Computed values

## SnH(NH2)2⁻ + NH2 channel of dissociative attachment to SnH(NH2)3 in the gas phase
CCSD(T)//ωB97X-D3(BJ) results
remark: not checked against measurements
thermochemical threshold energy at 0 K: 1.30 eV

## hcp Ru(0001) / 7.2 F atoms per nm² / CsCl-type RuAl(110) junction, bottom → top, 15:8 surface cells, ε_max = 2%, close-packed rows ∥
PBEsol results
remark: the same calculation in r2SCAN missed its lab check; an idealized interface; the parted faces rebuild; a lower structure may exist
work of separation (at the weakest cut): 2.74 J/m²

## amorphous SiO2 with 4.1 OH per nm², reaction OH* + triazole → C2H2N3* + H2O (triazole = 1,2,4-triazole), 1.45 nm² cell
optB88-vdW//r²SCAN+rVV10 results
remark: r2SCAN+rVV10 missed its lab check on barriers; one patch of a glass that a learned potential made; the slab has a lower form
activation barrier (from the adsorbed state): 1.39 eV
transition-state energy (relative to the separated reactants): 0.06 eV

## bare Ir(111) slab, Zn atom (in CH3Zn; bonded to C, and to 3 Ir of the surface) of reacted ZnMe2 (split into CH3Zn (on Ir) and CH3 (on Ir)), surface coverage 0.98 nm⁻²
RPBE ΔSCF on r²SCAN+rVV10 geometries results
remark: not checked against measurements; other products may be lower
core-level Zn 2p3/2 binding-energy shift (relative to Zn bonded to 2 C in gaseous ZnMe2, after adding the adsorbate-free surface's work function): -2.42 eV

## C at the Σ13 (431)[-111] symmetric tilt grain boundary in bcc Mo, one solute atom per 1.01 nm²
PBEsol results
remark: only its sign in r2SCAN was checked against measurements
Rice-Wang change in the work of separation per solute atom (negative if embrittling) (solute left where the cleavage finds it): 0.35 eV

## H-decorated O vacancy near the interface of amorphous HfO2 on amorphous InGaZn4O7, 0.1 Å into the a-InGaZn4O7 from interface 2
HISS results
remark: one site in one model; one charge is only metastable; the glass itself may hold the carrier; the passivant doesn't stay bonded at the defect; includes a wider rearrangement of the stack; its depth differs with its charge; the same calculation in HSE06 missed its lab check
transition level above valence band of amorphous InGaZn4O7 (+3/+1): 3.44 eV

## gaseous GaMe(OiPr), name: isopropoxo(methyl)gallium
ωB97M-V without VV10//ωB97X-D3(BJ) results
remark: not checked against measurements
mean static electronic polarizability: 13.8 Å³

## NH2/NH-terminated amorphous Si3N4 (4.3 NH2/nm², 4.3 NH/nm²), reaction Mo(CO)6 → MoC6O6(NH2)* (in which the surface's Si-N bond parts, with what it took from the surface in brackets) at a full inhibitor layer of methanesulfonic acid (bound by MeSO3H + NH2* → CH3SO3* + NH3; 3.4 per nm²), cell footprint 1.16 nm², gas pressure set to 10 Pa
transition-state theory on r²SCAN+rVV10 results
remark: not checked against measurements; an unconfirmed saddle; its edge-sharing tetrahedra may be unusually reactive; one patch of a glass that a learned potential made; the product can fall back, so it assumes a further step that takes 1 s; the slab has a lower form; with estimated vibrations
log10 of the net rate per site in s⁻¹, ignoring competing reactions (150 °C): -21.5
log10 of the net rate per site in s⁻¹, ignoring competing reactions (250 °C): -17.5
log10 of the net rate per site in s⁻¹, ignoring competing reactions (350 °C): -15.3

## bare Ru(0001) slab, N atom (in C2H6N; bonded to 2 C, and to 2 Ru of the surface) of the adsorbed product of the step Ta(NMe2)5 → Ta(NMe2)4* + NMe2*, surface coverage 0.99 nm⁻²
RPBE ΔSCF on r²SCAN+rVV10 geometries results
remark: not checked against measurements; the product may have lower forms
core-level N 1s binding-energy shift (relative to N bonded to 2 C and Ta in gaseous Ta(NMe2)5, the mean over its unlike such atoms, after adding the adsorbate-free surface's work function): 0.69 eV

## CH3NH2 adsorbed on Si-terminated HfSi(210) (axes b < c < a)
detailed balance with unit sticking on RPBE//rev-vdW-DF2 results
remark: the same calculation in rev-vdW-DF2 missed its lab check on binding energies
log10 of the desorption rate constant in s⁻¹ (200 °C): 7.6
log10 of the desorption rate constant in s⁻¹ (300 °C): 9.1
log10 of the desorption rate constant in s⁻¹ (400 °C): 10.1

## monoclinic HfO2 in No. 14, vacancy–vacancy complex (V(O)–V(O)), charge +1, spin 1/2, on the O site with 4 Hf at a mean 2.20 Å and the O site with 3 Hf at a mean 2.08 Å, about C1 symmetry, nucleus: Hf with 6 O at 2.03 to 2.22 Å, with the most spin
DD-PBE0 on HSE06 geometries results
remark: hardly checked against measurements for such a metal; the orbital term is left out, and may be large; the isotropic part lacks core polarization
isotropic ¹⁷⁷Hf hyperfine coupling a: 118 MHz
axial ¹⁷⁷Hf hyperfine coupling b (A∥ = a + 2b): 11.0 MHz

## [Cu(NH2OH)2]⁺ in aqueous solution, linear, singlet, ligand bound by 2 amine N, protonated at O on N ×2; ligand, in any protonation state: hydroxylamine
ωB97M-V/SMD//B3LYP-D4 with 12 explicit outer waters results
total intrinsic atomic orbital charge on the outer waters: 0.14 e